| crystal | space group | case | method | remark | Fermi contact hyperfine parameter a of ¹¹⁵In [MHz] | ¹¹⁵In anisotropic HF coupling A_aniso (A∥ = A_iso + 2A_aniso) [MHz] |
|---|---|---|---|---|---|---|
| bixbyite indium oxide | #206 | Mg–Al defect pair (MgIn–AlIn), charge 0, spin 1/2, on the In site with 6 O at a mean 2.18 Å and the In site with 6 O at a mean 2.19 Å, about C1 symmetry, nucleus: In with 6 O at 2.12 to 2.26 Å, 2.26 Å from the atom with the most spin | r²SCAN on HSE06 geometries | a lower, rearranged state exists; the isotropic part lacks core polarization | -108 | -2.79 |